Formula & Space group & System & Method & Remark & Result \\
\hline
EuNi5As3 & Cmcm & (021) surface, ending in half a plane of Ni over Eu & r2SCAN meta-GGA & - & direction-averaged surface stress (tensile positive) 0.8 N/m \\
scheelite-type ScVO$_{4}$ & I4$_{1}$/a & small hole polaron & r2SCAN meta-GGA & - & self-trapping energy 0.25 eV; height of the level above the top of the valence band 1.01 eV; lattice distortion energy 0.76 eV; barrier height for site-to-site hopping 0.05 eV \\
YNiSb & F-43m & Ni vacancy, in the growth that favours it most & r2SCAN with HSE06 band edges & - & energy of formation for net charge 0 with the electron chemical potential at the VBM 0.15 eV \\
Mg$_{3}$(PO$_{4}$)$_{2}$·8H$_{2}$O & C2/c & - & r2SCAN+rVV10 & - & exfoliation energy 37.0 meV/Å²; E$_{exf}$ 45 meV atom⁻¹; exfoliation energy without layer relaxation 58.5 meV/Å²; exfoliation energy for a more favorable stacking order 37.8 meV/Å² \\
MgBr2 & P-3m1 & (0001) surface, ending in Br over Mg, from the bulk band edges & r2SCAN+rVV10 & - & ionisation energy 7.5 eV \\
Cs$_{3}$HgCl$_{5}$ (cesium mercury chloride) & Pnma & (0 1 1) surface, outermost layer Cl, subsurface Cl and Hg & r2SCAN+rVV10 & - & direction-averaged surface stress (tensile positive) 0.1 N/m \\
Sn$_{3}$(PO$_{4}$)$_{2}$ & P2$_{1}$/c & (1 0 $\bar{2}$) surface, outermost layer O, subsurface O and 2 Sn, from the bulk band edges & HSE06 hybrid DFT & - & EA 2.3 eV \\
ZnO & - & O migration by the vacancy mechanism, wurtzite, charge +2 & r2SCAN meta-GGA & not checked against measurements & barrier height for a single migration step of 3.24 Å (second-shortest distance) 1.25 eV \\
Hf$_{2}$Co$_{2}$Ir$_{2}$GaAl & P$\bar{4}$m2 & (0 0 1) surface, outermost layer a half-occupied layer of HfGa, subsurface CoIr & r2SCAN meta-GGA & - & WF 3.4 eV \\
Ba$_{2}$LaTaO$_{6}$ (barium lanthanum tantalum oxide) & P2$_{1}$/c & O monovacancy, site 4e at 0.2 0.0 0.27 & r2SCAN with HSE06 band edges & further charges may be stable & number of unpaired electrons (q = +2) 0.00; number of unpaired electrons (q = +1) 1; number of unpaired electrons (q = 0) 0.00 \\
CuInSiS$_{4}$ & I$\bar{4}$ & Si monovacancy, in the growth that favours it most & r2SCAN with HSE06 band edges & further charges may be stable & energy of formation for net charge +2 with the electron chemical potential at the VBM 0.89 eV; energy of formation for net charge +1 with the electron chemical potential at the VBM 1.12 eV; energy of formation for net charge 0 with the electron chemical potential at the VBM 1.75 eV; energy of formation for net charge -1 with the electron chemical potential at the VBM 3.77 eV; energy of formation for net charge -2 with the electron chemical potential at the VBM 5.40 eV; energy of formation for net charge -3 with the electron chemical potential at the VBM 8.73 eV \\
CaIn$_{2}$O$_{4}$ (calcium indium oxide) & Fd$\bar{3}$m & (1 0 0) surface, outermost layer a half-occupied layer of Ca, subsurface 2 O, from the bulk band edges & r2SCAN meta-GGA & - & ionisation energy 5.9 eV \\
K$_{3}$NaP$_{2}$O$_{6}$F$_{2}$ & P$\bar{3}$m1 & (10$\bar{1}$0) surface, outermost layer a half-occupied layer of KNa, subsurface 2 O, from the bulk band edges & HSE06 hybrid DFT & - & ionisation energy 5.8 eV \\
SrCu$_{2}$O$_{4}$ (strontium copper oxide) & I4$_{1}$/a & Er substitutional on Sr, in equilibrium with the phases into which the crystal would decompose & r2SCAN with HSE06 band edges & further charges may be stable & energy of formation for net charge +1 with the electron chemical potential at the VBM -1.56 eV \\
Ag$_{3}$NbSe$_{2}$S$_{2}$ & Cmm2 & F substitutional on Se & r2SCAN+rVV10 with HSE06 band edges & - & ε(+1/0) − E$_{v}$ 1.22 eV; E$_{c}$ − ε(+1/0) 1.07 eV; ε(0/-1) − E$_{v}$ 1.65 eV; E$_{c}$ − ε(0/-1) 0.63 eV \\
Ba3CoNb2O9 & P-3m1 & (10-11) surface, ending in half a plane of CoO2 over BaO, from the bulk band edges & r2SCAN+U & - & EA 2.6 eV \\
4H-SiC & P63mc & interstitial C next to interstitial F & HSE06 hybrid DFT & - & pairing energy (C$_{i}^{0}$ + F$_{i}^{-1}$ ⇌ (C$_{i}$-F$_{i}$)$^{-1}$, isolated defects minus complex) 0.59 eV; pairing energy (C$_{i}^{-1}$ + F$_{i}^{-1}$ ⇌ (C$_{i}$-F$_{i}$)$^{-2}$, isolated defects minus complex) 0.47 eV; pairing energy (C$_{i}^{-2}$ + F$_{i}^{-1}$ ⇌ (C$_{i}$-F$_{i}$)$^{-3}$, isolated defects minus complex) 0.12 eV \\
m-HfO$_{2}$ & - & C–W defect pair (C$_{O}$–W$_{Hf}$) & HSE06 hybrid DFT & C_O–W_Hf can rearrange into a lower defect & μ$_{spin}$(q = +2) 0 μB; μ$_{spin}$(q = 0) 0 μB; μ$_{spin}$(q = -1) 1 μB; μ$_{spin}$(q = -2) 2 μB; μ$_{spin}$(q = -3) 3 μB \\
LiGaW$_{2}$O$_{8}$ (lithium gallium tungsten oxide) & P2/c & N substitutional on O, site 4g at 0.39 0.12 0.91 & r2SCAN with HSE06 band edges & further charges may be stable & number of unpaired electrons (q = +3) 0.00; number of unpaired electrons (q = +2) 1; number of unpaired electrons (q = 0) 1; number of unpaired electrons (q = -1) 0.00 \\
Ta$_{0.75}$Mo$_{2.25}$B$_{2}$ & P4/mbm & configurationally random alloy & r2SCAN meta-GGA & - & volume per atom 12 Å3/atom \\
Sr$_{2}$TaN$_{3}$ (strontium tantalum nitride) & C2/c & Ta monovacancy, in the growth that favours it most & r2SCAN with HSE06 band edges & - & formation energy with the Fermi level at midgap 3.87 eV \\
tuite (Ca$_{3}$(PO$_{4}$)$_{2}$) & - & interstitial Li atom, in the growth that favours it most & r2SCAN with HSE06 band edges & further charges may be stable & energy of formation for net charge +1 with the electron chemical potential at the VBM -1.31 eV \\
LaP7 & P21/c & (011) surface, ending in P (out of LaP2) over half a plane of P, 2 P, LaP (out of LaP2) and 2 P & r2SCAN meta-GGA & - & height of occupied surface states above the valence-band maximum (VBM) 0.28 eV; direction-averaged surface stress (tensile positive) 1.4 N/m \\
CaY2O4 & Cmcm & interstitial O & r2SCAN with HSE06 band edges & - & ε(+1/0) − E$_{v}$ 0.86 eV; E$_{c}$ − ε(+1/0) 3.86 eV; ε(0/-2) − E$_{v}$ 2.76 eV; E$_{c}$ − ε(0/-2) 1.97 eV \\